Calculated properties

1. (11-20)-oriented CdZn₃Se₃Te surface (space group P3m1), film thickness 8.2 Å: DFT (r2SCAN) electron affinity 3.61 eV
2. (010)-oriented Rb₂BaSn₂Se₄ surface (space group C2/m), film thickness 8.5 Å: HSE12 electron affinity 2.15 eV
3. (010)-oriented BiGaSe₃ surface (space group P2₁/m), film thickness 3.9 Å: hybrid DFT (HSE06) electron affinity 3.47 eV
4. titanium(IV) sulfide (space group P6₃mc), freestanding sheet, number of layers: 5: DFT (r2SCAN) (remark: doubtful: the smearing may have much effect on the result) electron affinity 5.84 eV
5. ceria (cerium dioxide) (space group Fm-3m), (111) facet, film thickness 6.2 Å: optB88-vdW electron affinity 5.31 eV [expt.: CeO2 (Fm-3m): electron affinity 4 eV (from conduction band minimum versus vacuum)]
6. (11-20)-oriented BaMnP₂S₈ surface (space group P-3), film thickness 8.7 Å: DFT (r2SCAN) electron affinity 5.89 eV
7. (001)-oriented CsTeSe₃ surface (space group P2₁/c), film thickness 13.1 Å: DFT (r2SCAN) electron affinity 3.12 eV
8. (110)-oriented cubic elpasolite Cs₂KInCl₆ surface, film thickness 11.5 Å: DFT (PBEsol) electron affinity 3.21 eV
9. RbAgHgTe2 (space group C2/m), (100) surface, 6.9 Å film: mBEEF electron affinity 3.27 eV
10. BaCaSn, slab cut parallel to the (001) plane, roughly 10 Å in thickness, outermost Ba sites occupied by Sr: HISS electron affinity 2.19 eV
11. (001)-oriented VNbO₄ surface (space group C2/m), film thickness 18.7 Å: DFT (r2SCAN) electron affinity 3.99 eV
12. HgGa₂Se₂, slab cut parallel to the (010) plane, thickness ≈ 9 Å, indexed as {11-20} in the underlying hexagonal cell: hybrid DFT (HSE06) electron affinity 3.85 eV